Calculated properties

Compound	System	Functional	Remark	Activation energy from the adsorbed state [eV]	TS energy relative to isolated reactants [eV]	ΔE‡_rev (adsorbed products → TS) [eV]	Largest forward energy span between any two states of the reaction profile, including desorption [eV]
(100) silicon with a 2×1 dimer reconstruction and every dimer atom singly H-terminated	etch step (*Si)2(*SiH)Si• + NF3(g) → (*Si)2(*SiH)SiF + NF2(g) (the dangling bond taking F from NF3), cell area 1.18 nm²	HSE06-D3(BJ)//r2SCAN+rVV10 with a CCSD(T) cluster correction	this method missed its lab check on barriers; semilocal DFT tends to lower or remove radicals' barriers	0.34	0.23	3.70	0.34